When the (311) surface of L12 PdCu3 (Pm-3m) (6.6 Å film) is calculated with HISS (remark: doubtful: it includes the strain energy of another functional's geometry), the specific surface energy is 1.57 J/m². We ran r²SCAN+rVV10 on Ti3W4 (010) (#42) (11.3 Å film) and found that its calculated band gap is 0.00 eV. When CsRb3Pd2H8 (#81) is calculated with WC (remark: doubtful: it includes the strain energy of another functional's geometry), the energy of mixing ΔE_mix (reference states: Cs2PdH4 and Rb2PdH4, both in space group P42/mnm) is 2.071 meV/atom. We ran r²SCAN+SOC on Nb5S4 (101) (#87) (12.5 Å film) and found that its work function is 3.67 eV. We ran r2SCAN on a neutral O interstitial (O_i) in portlandite CaH2O2 (45-atom cell, from the pure elements) (remark: doubtful: it includes the strain energy of another functional's geometry) and found that its energy of formation is 1.21 eV. We ran r2SCAN on Co6Ni3Cu (110) (#38) (7.6 Å film) and found that its D(E) averaged from about 0.2 eV below to about 0.2 eV above EF is 0.815 states/eV per atom, its spin polarization around the Fermi energy is -63.30 % and its largest on-site spin moment is 2.160 μB. We ran r2SCAN on a neutral La vacancy defect (v_La) (next to 2 C and 4 Se) in La4CSe3 (#13) (32-atom cell) and found that its D(E) averaged from about 0.4 eV below to about 0.4 eV above EF is 0.319 states/eV per atom. When MgCd3Se4 (P-43m) is calculated with HSE06, the crystal density is 4.971 g/cc, the mean nearest-neighbour (NN) spacing is 2.609 angstrom, the a is 6.094 angstrom and the mean nearest-neighbour (NN) distance of selenium for a coordination number of 4 is 2.639 angstrom. When Cd3S2Te (11-20) (#156) (4.3 Å film) is calculated with PBEsol, the specific surface energy is 0.26 J/m². When La2Pt2NiPd7 (#12) is calculated with r²SCAN+rVV10, the atomic volume is 17.8 Å^3/atom. We ran HSE06 on Nb2VWC3 (11-20) (#160) (7.7 Å film) and found that its calculated band gap is 0.00 eV. We ran r²SCAN+D3(BJ) on N substituting for S (N_S) (3-fold site) in Ba2LaCu5S6 (#12) (1 in 12) and found that its calculated largest energy gap near the Fermi level is 0.869 eV and its calculated gap between the highest occupied and lowest unoccupied levels is 0.000 eV. We ran r2SCAN on L12 Fe3Ga and found that its calculated band gap is 0.00 eV. We ran r2SCAN on Cu substituting for Cd (Cu_Cd) (site 2 of 3) in CdO (#160) (1 in 21) and found that its a is 3.588 angstrom, its cell parameter along the c axis is 25.87 angstrom, its ⟨dNN⟩ (dopant site, 4-fold coordination) is 1.969 angstrom and its relative change in mean atomic volume is -1.658 %. We ran PBEsol on RhPdO2 delafossite (10-10) (5.2 Å film) and found that its D(E) averaged from about 0.2 eV below to about 0.2 eV above EF is 0.627 states/eV per atom. When Ag substituting for Ca (Ag_Ca) in CaTi2O4 (#63) (1 in 6) is calculated with r2SCAN, the substitutional energy is 4.43 eV. We ran PBEsol on Y3PdAg2 (110) (#123) (10.0 Å film) and found that its specific surface energy is 1.10 J/m². We ran SG4 on MgZnGa (110) (#12) (11.1 Å film) (remark: doubtful) and found that its D(E) averaged from about 0.2 eV below to about 0.2 eV above EF is 0.342 states/eV per atom. We ran r2SCAN on neutral H at an interstitial site (H_i) in Sc6MnAs2 (#189) (27-atom cell) and found that its largest displacement of a host atom is 0.107 angstrom. We ran r2SCAN on Rh3Mg2Ga (#123) and found that its D(E) averaged from about 0.4 eV below to about 0.4 eV above EF is 0.397 states/eV per atom. We ran PBEsol on the (110) surface of MgHfIr2 (P4/mmm) (4.5 Å film) (remark: doubtful) and found that its work function is 4.30 eV. When a neutral Li vacancy defect (v_Li) (site 2 of 2) in Li2AgMnCl6 (#1) (30-atom cell, from the pure elements) is calculated with PBEsol, the energy of formation is 3.09 eV. When LaCo2Zn5 (010) (#71) (7.2 Å film) is calculated with HSE12s (remark: doubtful), the D(E) averaged from about 0.2 eV below to about 0.2 eV above EF is 0.397 states/eV per atom. We ran PBEsol on Cs2MgCdSbAs (#24) and found that its polycrystalline longitudinal sound velocity is 2.695 km s⁻¹, its speed of sound (shear waves, polycrystal) is 1.599 km s⁻¹ and its Debye temperature ΘD from the average sound velocity is 164.4 K. When a neutral Si-on-Fe antisite defect (Si_Fe) in FeCo3Si4 (#146) (32-atom cell, from the pure elements) is calculated with MACE-MPA-0 (machine-learned potential), the energy of formation is 2.96 eV. When W2Ru4IrPt (#38) is calculated with rev-vdW-DF2, the E_form is -0.24 eV/atom. We ran PBEsol on Ti4RuCoCu2 (#99) and found that its a is 3.056 angstrom, its cell parameter along the c axis is 11.74 angstrom, its crystal density is 7.249 g/cc, its mean nearest-neighbour (NN) spacing is 2.536 angstrom and its minimum interatomic distance is 2.500 angstrom. When the (100) surface of SmNi2Si2 (I4/mmm) (4.0 Å film) is calculated with PBEsol, the magnetic moment is 1.18 μ_B/atom. We ran HSE06 on Y2PtAl (110) (#123) (10.0 Å film) and found that its calculated band gap is 0.00 eV. When TaNb3W8 (#8) is calculated with r2SCAN, the crystal density is 16.19 g/cc, the mean nearest-neighbour (NN) spacing is 2.736 angstrom, the a is 6.409 angstrom, the unit cell dimension b is 9.057 angstrom, the cell parameter along the c axis is 7.010 angstrom and the β (conventional cell) is 103.2 °. We ran r2SCAN on a neutral In vacancy (site 2 of 3) in BaAg6In6 (C2/m) (26-atom cell) and found that its D(E) averaged from about 0.4 eV below to about 0.4 eV above EF is 0.361 states/eV per atom. We ran r2SCAN on LaYSeS (11-20) (#160) (4.0 Å film) and found that its specific surface energy is 1.03 J/m².